Relaxed structures from a DFT study of interstitial F at the P core of the 90° Shockley partial in InP (F-43m)

They can include metastable forms and reference structures, such as a clean host or a free molecule. Learned potentials proposed many of the starting structures, and made any amorphous part.

The defect in the dipole's cell (FIn288P288, charge -1), relaxed in r2SCAN:
577
Lattice="20.4103 -20.5032 0.021 22.9027 20.5032 -0.0398 0 0 16.707" pbc="T T T"
P 11.42 -10.661 0.022
P 21.141 -7.261 0.002
P 28.309 -7.261 0.001
In 8.951 -6.364 0.016
In 23.551 -6.392 0
In 30.709 -6.412 0.024
P 37.688 -3.935 -0.009
P 8.851 -3.809 0.014
P 23.706 -3.835 -0.005
P 30.797 -3.846 0.015
In 3.962 -2.977 0.006
In 18.934 -2.985 -0.003
P 19.37 -0.452 -0.009
In 1.103 0.427 0.002
In 8.183 0.407 0.034
P 36.869 2.931 -0.012
P 22.077 2.987 -0.012
In 17.379 3.899 -0.006
In 24.498 3.861 -0.015
P 17.443 6.442 0.004
P 24.603 6.419 -0.007
P 31.888 6.36 0.035
In 19.835 7.28 -0.005
In 27.025 7.265 -0.002
In 34.301 7.256 -0.009
P 12.648 9.788 -0.014
P 19.843 9.831 0.003
P 27.055 9.829 -0.007
In 15.041 10.627 0.033
In 22.238 10.693 -0.01
In 29.474 10.687 0.007
P 22.182 13.251 -0.014
P 29.44 13.251 -0.015
In 17.389 14.025 -0.008
In 24.586 14.106 -0.021
In 19.629 17.495 -0.033
P 3.529 -0.439 0.066
In 31.862 3.752 0.084
P 15.004 13.173 0.09
In 14.547 0.593 0.195
In 33.211 -3.06 0.307
P 34.041 -0.623 0.958
In 12.057 0.595 1.46
P 36.089 -0.665 1.782
P 12.754 -3.716 1.928
In 25.431 0.421 1.941
In 12.673 -6.295 2.029
In 40.832 0.444 2.031
P 11.425 3.038 2.012
In 6.754 3.896 2.03
In 13.787 3.94 2.046
In 9.065 7.282 2.028
In 23.22 17.513 2.048
P 22.832 20.058 2.043
P 17.619 -17.509 2.088
In 20.029 -16.65 2.093
P 19.911 -14.096 2.092
P 27.082 -14.06 2.066
In 15.026 -13.268 2.095
In 22.317 -13.242 2.09
P 15.037 -10.686 2.092
P 22.285 -10.686 2.087
P 29.448 -10.68 2.076
In 31.858 -9.897 2.087
In 10.215 -9.76 2.114
In 17.463 -9.824 2.094
In 24.684 -9.823 2.088
P 31.845 -7.36 2.093
P 17.519 -7.257 2.099
P 24.718 -7.27 2.086
P 10.232 -7.173 2.103
In 19.946 -6.403 2.091
In 27.117 -6.421 2.083
P 27.212 -3.87 2.068
P 5.221 -3.813 2.106
P 20.103 -3.843 2.096
In 36.538 -3.177 2.121
In 29.607 -3.051 2.099
In 22.53 -2.964 2.074
In 7.645 -2.912 2.141
In 15.282 -2.927 2.058
P 29.997 -0.523 2.05
P 15.909 -0.441 2.116
P 22.966 -0.427 2.054
In 4.78 0.431 2.131
In 18.283 0.424 2.106
P 4.39 2.978 2.07
P 18.509 2.981 2.082
P 25.708 2.982 2.061
In 35.528 3.713 2.075
In 28.157 3.824 2.069
In 20.904 3.851 2.08
P 35.507 6.316 2.065
P 21.008 6.409 2.085
P 28.245 6.396 2.082
P 13.841 6.474 2.081
In 30.683 7.238 2.121
In 16.247 7.261 2.092
In 23.409 7.278 2.083
P 16.245 9.806 2.116
P 23.438 9.839 2.082
P 30.706 9.824 2.095
In 18.636 10.661 2.093
In 25.848 10.7 2.08
P 18.583 13.212 2.093
P 25.811 13.262 2.072
In 20.968 14.087 2.076
In 28.227 14.13 2.076
P 20.834 16.642 2.057
In 34.226 -6.538 2.228
P 33.025 2.895 2.239
P 7.234 -0.375 2.252
P 34.175 -4.006 2.426
In 32.322 0.411 2.528
P 12.319 -0.418 3.853
In 37.098 0.419 4.005
In 11.645 -2.882 4.087
P 26.426 -0.436 4.13
P 39.576 -0.44 4.066
In 1.127 0.433 4.149
In 28.811 0.429 4.062
P 14.924 2.972 4.118
P 36.846 2.965 4.145
P 7.875 3.105 4.141
In 24.508 3.85 4.148
In 39.281 3.836 4.129
In 10.266 3.938 4.11
P 10.256 6.48 4.118
P 24.434 16.651 4.142
In 19.643 17.523 4.14
P 21.225 -17.519 4.18
In 23.625 -16.661 4.183
P 16.275 -14.106 4.178
P 23.506 -14.107 4.178
In 25.901 -13.251 4.172
In 18.694 -13.248 4.178
P 11.42 -10.68 4.193
P 18.677 -10.688 4.177
P 25.854 -10.7 4.174
In 28.251 -9.87 4.169
In 13.833 -9.768 4.171
In 21.09 -9.831 4.176
P 21.141 -7.273 4.174
P 28.25 -7.33 4.173
P 13.861 -7.182 4.151
In 30.663 -6.591 4.19
In 16.312 -6.364 4.182
In 23.546 -6.4 4.171
In 9.03 -6.234 4.193
P 30.646 -4.073 4.168
P 37.717 -3.924 4.227
P 16.433 -3.801 4.189
P 23.687 -3.846 4.165
P 9.065 -3.627 4.199
In 3.935 -2.988 4.184
In 18.903 -2.965 4.176
In 26.096 -2.983 4.159
P 3.533 -0.445 4.173
P 19.368 -0.434 4.232
In 14.717 0.399 4.192
In 21.803 0.433 4.167
P 29.353 2.949 4.181
P 22.088 2.987 4.164
In 17.313 3.829 4.161
P 31.877 6.349 4.239
P 17.409 6.388 4.18
P 24.619 6.417 4.163
In 19.805 7.248 4.171
In 34.307 7.232 4.159
In 12.653 7.287 4.168
In 27.037 7.284 4.162
P 12.64 9.826 4.173
P 19.828 9.804 4.177
P 27.08 9.854 4.164
In 15.05 10.61 4.213
In 22.223 10.677 4.17
In 29.503 10.736 4.173
P 22.173 13.235 4.164
P 29.509 13.318 4.158
In 17.398 14.029 4.197
In 24.574 14.095 4.157
In 31.853 3.763 4.325
P 15.028 13.147 4.269
In 8.358 0.587 4.381
In 32.922 -3.094 4.491
P 32.241 -0.608 5.104
In 10.844 0.588 5.65
P 30.174 -0.634 5.953
P 36.123 -0.503 6.146
In 29.587 -3.126 6.239
In 40.821 0.432 6.153
In 25.35 0.46 6.245
P 11.431 3.037 6.174
In 20.892 3.838 6.247
In 13.822 3.855 6.221
In 28.131 3.858 6.24
P 13.835 6.411 6.237
In 9.066 7.275 6.22
In 23.405 7.265 6.248
P 25.801 13.246 6.244
In 28.215 14.109 6.239
P 20.837 16.651 6.233
In 23.223 17.523 6.23
P 22.851 20.073 6.197
P 17.598 -17.517 6.261
In 20.015 -16.662 6.266
P 19.901 -14.104 6.269
P 27.082 -14.067 6.274
In 22.31 -13.251 6.268
In 15.068 -13.225 6.267
P 15.052 -10.656 6.255
P 22.277 -10.692 6.267
P 29.45 -10.682 6.26
In 31.855 -9.88 6.289
In 10.217 -9.766 6.279
In 17.478 -9.815 6.263
In 24.676 -9.829 6.259
P 17.53 -7.255 6.256
P 24.708 -7.276 6.262
P 31.846 -7.342 6.301
P 10.232 -7.178 6.278
In 19.955 -6.404 6.261
In 27.111 -6.449 6.264
In 12.672 -6.299 6.263
P 27.192 -3.897 6.261
P 5.199 -3.842 6.263
P 20.106 -3.849 6.255
P 12.742 -3.714 6.269
In 36.502 -3.05 6.282
In 22.531 -2.977 6.256
In 7.612 -2.919 6.264
In 15.25 -2.912 6.299
P 6.988 -0.432 6.314
P 22.946 -0.438 6.263
In 4.619 0.424 6.297
In 18.123 0.43 6.304
P 4.38 2.983 6.257
P 18.485 2.976 6.254
P 25.689 3.005 6.253
In 35.635 3.837 6.275
In 6.755 3.887 6.256
P 21.001 6.4 6.258
P 28.232 6.42 6.261
P 35.555 6.401 6.252
In 16.231 7.242 6.271
In 30.665 7.267 6.3
P 16.242 9.79 6.299
P 23.433 9.827 6.255
P 30.701 9.843 6.268
In 18.636 10.641 6.269
In 25.844 10.685 6.251
P 18.597 13.191 6.275
In 20.972 14.092 6.252
In 34.235 -6.525 6.367
P 15.661 -0.376 6.415
P 33.218 2.934 6.427
P 34.184 -3.983 6.483
In 33.827 0.445 6.814
P 10.573 -0.435 8.027
In 29.132 0.433 8.175
In 37.351 0.4 8.182
In 25.894 -13.201 8.346
P 25.873 -10.652 8.349
In 28.278 -9.82 8.346
P 13.894 -7.229 8.327
In 16.335 -6.395 8.35
P 16.485 -3.842 8.345
P 23.697 -3.837 8.349
In 18.931 -2.986 8.35
In 26.105 -2.956 8.341
In 11.271 -2.902 8.259
P 19.359 -0.452 8.344
P 39.741 -0.454 8.284
P 26.638 -0.428 8.258
In 21.761 0.442 8.328
P 36.876 2.936 8.346
P 7.932 2.982 8.322
P 22.072 2.99 8.342
P 29.39 2.978 8.306
P 15.002 3.106 8.334
In 10.293 3.893 8.274
In 17.378 3.898 8.348
In 24.491 3.866 8.338
In 39.288 3.851 8.324
P 10.254 6.44 8.301
P 24.6 6.422 8.346
In 12.657 7.245 8.325
In 34.306 7.249 8.345
In 19.835 7.279 8.35
P 12.65 9.786 8.338
P 27.053 9.831 8.346
In 22.238 10.692 8.345
P 22.183 13.25 8.342
P 29.439 13.253 8.337
In 24.587 14.107 8.334
P 24.454 16.663 8.318
In 19.634 17.494 8.326
P 21.217 -17.521 8.356
In 23.614 -16.658 8.361
P 16.278 -14.091 8.361
P 23.51 -14.098 8.356
In 18.699 -13.238 8.36
P 11.417 -10.668 8.375
P 18.675 -10.676 8.357
In 13.842 -9.8 8.351
In 21.09 -9.822 8.355
P 21.139 -7.262 8.355
P 28.304 -7.267 8.354
In 8.951 -6.364 8.368
In 23.549 -6.397 8.353
In 30.704 -6.432 8.377
P 30.783 -3.869 8.364
P 37.69 -3.93 8.36
P 8.851 -3.809 8.367
In 3.963 -2.976 8.361
P 3.53 -0.439 8.421
In 1.105 0.427 8.36
In 8.184 0.407 8.387
P 17.443 6.441 8.358
P 31.882 6.362 8.388
In 27.021 7.269 8.351
P 19.843 9.83 8.361
In 15.042 10.627 8.386
In 29.472 10.69 8.357
P 15.004 13.174 8.442
In 17.389 14.026 8.354
In 14.548 0.592 8.549
In 31.868 3.779 8.457
In 33.186 -3.087 8.645
P 33.929 -0.617 9.256
In 12.057 0.595 9.814
P 35.997 -0.624 10.112
P 12.754 -3.716 10.281
P 30.049 -0.497 10.336
In 25.38 0.447 10.34
P 17.626 -17.506 10.44
In 20.035 -16.648 10.446
P 19.913 -14.094 10.445
P 27.082 -14.061 10.419
In 22.319 -13.24 10.443
P 15.036 -10.686 10.446
P 22.287 -10.683 10.44
P 29.448 -10.682 10.43
In 31.86 -9.904 10.44
In 17.463 -9.824 10.448
In 24.686 -9.82 10.441
P 31.848 -7.369 10.444
P 24.722 -7.265 10.439
In 19.945 -6.404 10.446
In 27.123 -6.42 10.439
In 12.674 -6.294 10.382
P 27.229 -3.863 10.428
P 20.1 -3.844 10.45
In 22.526 -2.968 10.434
In 15.282 -2.927 10.412
P 22.94 -0.427 10.408
In 40.834 0.446 10.4
P 4.39 2.978 10.423
P 11.425 3.038 10.365
P 18.508 2.981 10.436
P 25.709 2.995 10.413
In 35.539 3.715 10.434
In 28.167 3.827 10.423
In 6.754 3.896 10.384
In 13.787 3.94 10.4
In 20.901 3.851 10.436
P 35.507 6.317 10.422
P 21.007 6.409 10.44
P 28.243 6.397 10.431
P 13.841 6.474 10.435
In 9.065 7.28 10.382
In 16.246 7.262 10.447
In 23.408 7.278 10.439
P 23.438 9.839 10.437
P 30.705 9.83 10.445
In 18.635 10.663 10.449
In 25.847 10.701 10.434
P 25.812 13.263 10.425
In 20.968 14.087 10.432
In 28.228 14.13 10.43
P 20.834 16.642 10.416
In 23.22 17.513 10.405
P 22.833 20.058 10.402
In 15.028 -13.268 10.452
In 10.216 -9.759 10.467
P 17.518 -7.257 10.452
P 10.232 -7.172 10.455
P 5.222 -3.813 10.46
In 36.51 -3.137 10.463
In 29.627 -3.038 10.45
In 7.646 -2.912 10.494
P 15.908 -0.441 10.471
In 4.782 0.432 10.484
In 18.282 0.424 10.464
In 30.676 7.249 10.478
P 16.245 9.808 10.47
P 18.583 13.215 10.453
In 34.225 -6.537 10.578
P 7.236 -0.374 10.606
P 33.029 2.883 10.593
P 34.164 -4.002 10.769
In 32.349 0.41 11.007
P 12.32 -0.417 12.207
In 28.805 0.434 12.35
In 11.646 -2.882 12.441
P 39.549 -0.438 12.417
In 37.052 0.411 12.4
P 21.227 -17.518 12.534
In 23.626 -16.66 12.536
P 16.278 -14.103 12.533
P 23.506 -14.106 12.532
In 25.901 -13.251 12.525
In 18.697 -13.246 12.531
P 11.422 -10.673 12.546
P 18.679 -10.686 12.53
P 25.854 -10.7 12.527
In 28.251 -9.872 12.522
In 13.835 -9.763 12.525
In 21.092 -9.83 12.529
P 21.142 -7.271 12.528
P 28.249 -7.332 12.529
P 13.862 -7.179 12.504
In 30.665 -6.599 12.537
In 16.314 -6.363 12.536
In 23.547 -6.399 12.525
In 9.031 -6.233 12.547
P 30.65 -4.081 12.515
P 16.434 -3.8 12.543
P 23.69 -3.844 12.52
In 3.937 -2.988 12.538
In 18.903 -2.964 12.533
In 26.099 -2.982 12.515
P 3.536 -0.446 12.527
P 26.426 -0.433 12.481
In 1.131 0.434 12.504
In 14.717 0.4 12.547
In 21.804 0.434 12.537
P 14.924 2.972 12.473
P 22.088 2.987 12.518
P 29.357 2.951 12.532
P 36.858 2.967 12.496
P 7.875 3.105 12.494
In 17.313 3.83 12.516
In 24.508 3.849 12.511
In 39.289 3.837 12.48
In 10.266 3.938 12.464
P 17.409 6.389 12.534
P 24.619 6.416 12.518
P 10.256 6.48 12.472
In 19.805 7.247 12.527
In 34.311 7.241 12.517
In 12.654 7.288 12.523
In 27.037 7.286 12.517
P 12.641 9.826 12.529
P 19.829 9.803 12.531
P 27.08 9.856 12.516
In 22.224 10.677 12.525
In 29.503 10.737 12.528
P 22.174 13.234 12.518
P 29.509 13.319 12.512
In 17.388 14.051 12.547
In 24.575 14.095 12.511
P 24.436 16.65 12.496
In 19.63 17.528 12.492
P 37.695 -3.898 12.569
P 9.066 -3.627 12.552
P 19.369 -0.434 12.59
P 31.877 6.37 12.587
In 15.05 10.615 12.566
P 15.024 13.153 12.622
In 8.359 0.588 12.735
In 31.853 3.791 12.671
In 32.929 -3.112 12.851
P 32.241 -0.636 13.46
In 10.844 0.588 14.005
P 30.142 -0.678 14.212
P 36.002 -0.489 14.507
In 40.814 0.431 14.5
P 11.431 3.037 14.528
P 22.847 20.074 14.546
P 17.598 -17.518 14.615
In 20.014 -16.662 14.62
P 19.901 -14.104 14.623
P 27.081 -14.066 14.627
In 22.309 -13.251 14.621
In 15.078 -13.21 14.621
P 22.276 -10.693 14.621
P 29.449 -10.681 14.614
P 15.058 -10.645 14.609
In 31.853 -9.876 14.644
In 10.218 -9.763 14.635
In 17.484 -9.808 14.617
In 24.675 -9.83 14.613
P 17.534 -7.25 14.61
P 24.705 -7.279 14.616
P 10.232 -7.175 14.632
In 27.107 -6.45 14.62
In 19.958 -6.4 14.615
In 12.673 -6.297 14.617
P 27.179 -3.903 14.621
P 5.2 -3.843 14.617
P 20.11 -3.847 14.608
P 12.743 -3.713 14.623
In 29.575 -3.154 14.589
In 22.536 -2.972 14.615
In 36.491 -3.011 14.633
In 7.612 -2.919 14.618
P 22.972 -0.438 14.618
P 4.38 2.983 14.611
P 18.486 2.976 14.609
P 25.688 2.993 14.605
In 20.894 3.837 14.604
In 6.755 3.887 14.61
In 13.822 3.856 14.576
In 28.119 3.86 14.591
In 35.659 3.866 14.617
P 13.835 6.412 14.592
P 21.003 6.399 14.612
P 28.235 6.423 14.609
P 35.568 6.426 14.607
In 16.23 7.244 14.624
In 9.066 7.276 14.574
In 23.408 7.264 14.604
P 23.435 9.826 14.609
P 30.702 9.846 14.622
In 18.634 10.645 14.619
In 25.846 10.684 14.606
P 18.593 13.195 14.618
P 25.802 13.244 14.597
In 20.97 14.094 14.603
In 28.217 14.107 14.594
P 20.832 16.652 14.581
In 23.218 17.524 14.581
P 31.843 -7.338 14.656
In 34.233 -6.523 14.725
In 15.251 -2.911 14.654
P 6.989 -0.432 14.668
In 4.62 0.425 14.651
In 18.125 0.43 14.662
In 25.4 0.434 14.651
P 33.247 3.018 14.744
In 30.67 7.269 14.666
P 16.241 9.793 14.652
P 34.187 -3.986 14.848
P 15.662 -0.375 14.77
In 33.638 0.537 15.301
P 10.573 -0.435 16.381
In 37.328 0.389 16.491
In 29.485 0.479 16.487
F 31.758 0.799 16.524
In 11.271 -2.902 16.613
P 39.729 -0.454 16.623
P 26.759 -0.425 16.615
In 10.293 3.893 16.628
P 21.216 -17.521 16.71
In 23.613 -16.658 16.715
P 16.279 -14.094 16.713
P 23.511 -14.098 16.71
In 18.698 -13.239 16.714
In 25.895 -13.2 16.7
P 18.676 -10.677 16.711
P 25.875 -10.651 16.703
In 13.844 -9.795 16.705
In 21.091 -9.822 16.709
In 28.28 -9.814 16.699
P 13.896 -7.225 16.681
In 16.337 -6.393 16.703
P 16.488 -3.84 16.699
In 26.105 -2.907 16.694
In 21.779 0.435 16.683
P 7.932 2.982 16.676
P 29.377 3.025 16.658
P 15.003 3.106 16.688
In 39.279 3.846 16.678
P 10.254 6.44 16.654
In 12.656 7.247 16.679
P 24.453 16.663 16.669
